Simulation summary

compound & space group & method & formation energy [eV/atom] \\
\hline
Na2PtSe2 & Cmc21 & r2SCAN+rVV10 & -0.9 \\
Li10Be2O7 & C2 & PBE & -2.0 \\
La2TaN3S & P4/nmm & PBE & -1.6 \\
Si$_{2}$O$_{3}$F$_{2}$ & P321 & PBE & -2.9 \\
Tl$_{2}$CdPdF$_{6}$ & Fm$\bar{3}$m & r2SCAN & -1.9 \\
Na$_{2}$PtH$_{4}$ & I4/mmm & r2SCAN & -0.4 \\
(CO$_{2}$)(BrCl) & P2$_{1}$ & r2SCAN+rVV10 & -0.8 \\
Ba$_{2}$YBiO$_{6}$ & R$\bar{3}$ & PBE & -2.4 \\
C$_{4}$H$_{6}$S$_{4}$ & P$\bar{1}$ & r2SCAN+D4 & 0.0 \\
BiHgO$_{2}$I & C2/c & r2SCAN+D4 & -0.8 \\
LaThPN$_{4}$ & P$\bar{3}$m1 & r2SCAN & -1.4 \\
SrSiF6 & I4/m & r2SCAN0 & -3.9 \\
KBeH$_{3}$ perovskite & - & r2SCAN & 0.0 \\
Hg2FeWO6 & P-1 & r2SCAN+U & -1.4 \\
Rb2KNaS4 & P-6m2 & r2SCAN+rVV10 & -1.1 \\
Ir$_{2}$VGa & Fm$\bar{3}$m & r2SCAN & -0.5 \\